First-principles data

Q: What does MACE-MPA-0 (machine-learned potential) give for GeNi4Si3 in Pm (+1.6% biaxial strain in the (001) plane)?
A: The energy relative to the unstrained cell is 4.340 meV/atom and the mean in-plane stress, positive in tension is 3.387 GPa.

Task: estimate the MACE-MPA-0 (machine-learned potential) result for MoCrSi2 in P21 (-2.4% biaxial strain in the (001) plane).
Answer: energy relative to the unstrained cell 18.29 meV/atom and mean in-plane stress, positive in tension -8.971 GPa

Q: What does r2SCAN give for trigonal Cr2K3NaO8 (+3% uniaxial strain along [0001], other dimensions held)?
A: The energy relative to the unstrained cell is 2.928 meV/atom and the uniaxial stress, positive in tension is 2.135 GPa.

Q: What does CHGNet 0.3.0 (machine-learned potential) give for GeSi5 in Imm2 (+3% uniaxial strain along [001])?
A: The energy relative to the unstrained cell is 2.731 meV/atom and the uniaxial stress, positive in tension is 1.387 GPa.